* Mo₂Co₃Al in Cmmm, at a pressure of 2 GPa: DFT-PBEsol density of states within about 0.2 eV of the Fermi level 0.797 states/eV per atom
* PTe in Cmcm: optB88-vdW density of states within about 0.2 eV of the Fermi level 0.462 states/eV per atom